DFT results

With rMS-RPBEl, we obtain for Mn3Ir (space group No. 221) (remark: doubtful) a ΔH_f of -0.01 eV per atom.
With PET-OMAD-S (machine-learned potential), we obtain for WRu (space group No. 51) a ΔH_f of 0.05 eV per atom.